Calculated properties

(01-18)-oriented ErZr<sub>2</sub>Fe<sub>9</sub> surface (space group R-3m, #166) / DFT (r2SCAN) / surface formation energy 2.26 J/m²